Calculated properties

Within LAK, LaIrSi-type BaPtAs (DFT-r2SCAN optimised crystal structure) (remark: without dispersion, so weakly bound layers or chains may lie too far apart) is found to have an average carrier speed at the Fermi level of 3.13 ×10⁵ m/s. zb-GaN:Lu with Lu on 16.7% of cation sites (relaxed lattice parameters and positions (zero stress), one Ga40Lu8N48 SQS, no configurational averaging) was studied in GGA-PBEsol (remark: not checked against measurements), where its cell parameter a equals 4.595 Å. The reaction Si-N + H2O → Si-OH + H-N of one molecule with one Si-N bond in non-crystalline Hf2Si2O5N2 (attack at Si bearing 2 O and 2 N, one 1.69 Å bond chosen as representative, leaving N attached to 3 Si with its other bonds 120° and 151° from it) was studied in r2SCAN on r2SCAN+rVV10 geometries (remark: not checked against measurements; a learned potential made the glass; other bonds change too; the search is unsure in glasses with a metal), where its relative energy ΔE of the reactant complex (free gas + empty glass = 0) equals -1.28 eV. The removal of one surface atom as H2O(g) on rearranged form of amorphous HfO2 with F, after adsorbing 5.0 HF per nm² (1.20 nm² cell) was studied in rev-vdW-DF2//r2SCAN+rVV10 (remark: not checked against measurements; a rebuilt layer, which a real surface needn't reach; an upper bound; one patch of a glass that a learned potential made), where its removal energy at the easiest site found, with any ligands taken from the surface equals 0.87 eV. An O atom (of a hydroxyl; neighbours In at 2.18 Å (which has 5 O), In at 2.26 Å (4 O); H at 0.975 Å; 0.98 Å from the defect) at interstitial H (charge -1; as a hydroxyl; nearest metals Ga at 2.4 Å, In at 2.5 Å, Zn at 2.6 Å, In at 2.6 Å and Ga at 3.5 Å) in amorphous InGaZnO4 quenched at 3 K/ps was studied in HSE06 on r2SCAN geometries (remark: such values missed their lab check; a learned potential made the glass; metals trap two of the electrons, and in HSE06 such forms are almost never as stable as charge +1; includes a lasting rearrangement of the glass), where its ¹⁷O C_Q equals -5.71 MHz and its quadrupolar asymmetry parameter ηQ equals 0.85. An O atom (bonded to 2 In and 1 Ga; 3.73 Å from the defect) at interstitial H (charge +1; as a hydroxyl; nearest metals Ga at 2.4 Å, In at 2.6 Å, In at 2.7 Å, In at 3.0 Å and Ga at 3.3 Å) in amorphous In-Ga-Zn oxide (In:Ga:Zn = 2:2:1) was studied in LAK on r2SCAN geometries (remark: such values missed their lab check; a learned potential made the glass; includes a lasting rearrangement of the glass), where its ¹⁷O C_Q equals 4.28 MHz. Within LAK on r2SCAN geometries, an O atom (neighbours Zn at 1.90 Å (which has 4 O), In at 2.15 Å (5 O), In at 2.16 Å (6 O); 5.32 Å from the defect) at an O vacancy holding one H (charge 0; as H on metal; the missing O was bonded to 1 In and 2 Ga; nearest metals Ga at 1.9 Å, Ga at 1.9 Å, Zn at 3.0 Å, Ga at 3.1 Å and Ga at 3.2 Å) in amorphous indium gallium zinc oxide with an atomic ratio of In:Ga:Zn = 1:2:1 (remark: not checked against measurements; a learned potential made the glass; this form is never the stable one in HSE06) is found to have an isotropic ¹⁷O hyperfine constant a_iso of -72.2 MHz, a principal value of A(¹⁷O) with the smallest magnitude of -62.8 MHz, a principal ¹⁷O HFCC (middle in magnitude) of -62.9 MHz and a principal ¹⁷O HFCC (largest in magnitude) of -90.9 MHz. One impact of a neutral 25 eV He atom on bare W(100) (incident along the normal, on a line that passes 1.87 Å from W at the top and 1.94 Å from W at the top, slab at 0 K, depths below the host's highest atom, negative above it) was studied in r2SCAN molecular dynamics (remark: one trajectory, not a mean), where its E_kin,slab(t = 66.7 fs) equals 0.47 eV. The V_Si defect in 3C-silicon carbide (F-43m) (net spin moment: 0 μB for charge 0, 1 μB for charge -1, metastable defect configuration for charge -1) was studied in HSE06 hybrid DFT (remark: the spin is unsure; may be a broken-symmetry spin state; such values missed their lab check), where its energy released on relaxing charge state 0 from the equilibrium geometry of charge state -1 to its own equals 0.25 eV, its Huang–Rhys factor in charge state 0, starting from the geometry of charge state -1 equals 3.9, its effective vibrational quantum ħΩ at charge 0 along the generalized coordinate Q between charge states 0 and -1 equals 53 meV, its energy released on relaxing charge state -1 from the equilibrium geometry of charge state 0 to its own equals 0.26 eV, its Huang–Rhys factor in charge state -1, starting from the geometry of charge state 0 equals 4.0 and its effective vibrational quantum ħΩ at charge -1 along the generalized coordinate Q between charge states 0 and -1 equals 53 meV. Within DFT-LDA, nickel-doped HfO2, monoclinic P21/c polymorph, 6.25% cation-site substitution, 3.12% of O sites vacant as compensation (relaxed lattice parameters and positions (zero stress), one Hf30Ni2O62 SQS, no configurational averaging) (remark: not checked against measurements) is found to have a shortest lattice parameter of the pseudocubic cell of 5.053 Å, a middle pseudocubic lattice parameter of 5.114 Å and a longest pseudocubic lattice parameter of 5.222 Å. Within ωB97X-D3(BJ), the product complex of the gas-phase protolysis WCl5 + N2H4 → W(NH2NH)Cl4 + HCl (doublet) is found to have an entropy relative to the separated reactants at 298 K and 1 bar of -149.3 J/(mol K), a Hirshfeld fragment charge (first reactant) of -0.28 e and an α minus β electron population on the first reactant's atoms of 0.95. an added Cu atom in a-La2Si2O7 (charge state 0, averaged over cells) was studied in r2SCAN meta-GGA (remark: not checked against measurements; a learned potential made the glass; charge or spin leaves the guest in some cells), where its overall barrier to travel 10 Å from the most stable position equals 1.70 eV. N on O's site in amorphous In-Ga-Zn oxide (In:Ga:Zn = 4:2:3) (at an O site originally bonded to Ga at 1.83 Å, Zn at 2.03 Å, In at 2.18 Å, Fermi level at the conduction band minimum, against ½N2 and ½O2) was studied in DD-PBE0 (remark: a learned potential made the glass; not checked against measurements, and a related check on crystals missed; one site in one model), where its E_f (q = +1) equals 5.44 eV and its E_f (q = -1) equals 3.72 eV. Within rev-vdW-DF2, the reaction CH3CH2CH2CH* → CH3CH2CH2C* + H* on Si-terminated C49-TiSi2(021) (axes a < c < b) (remark: not checked against measurements) is found to have a ΔE of reaction with adsorbates at infinite separation of -0.30 eV. Within r2SCAN meta-GGA, nickel diffusing by the vacancy mechanism in tantalum mononitride (P-6m2) (on the N sublattice, in a pair with one N vacancy) (remark: not checked against measurements; activation energies built on it missed their lab check) is found to have a barrier to migration parallel to the (001) plane of 3.37 eV, an upper limit on the migration energy for diffusion in all three dimensions of 5.90 eV and an energy of the highest solute–vacancy exchange transition state above the lowest-energy solute–vacancy pair of 0.37 eV. the CCH(O)CHCHCH ring adsorbed on Rh(211) was studied in RPBE//rev-vdW-DF2 (remark: the same calculation in rev-vdW-DF2 missed its lab check), where its ΔE_form with H2O, CH4 and H2 gases as the energy reference equals 7.60 eV.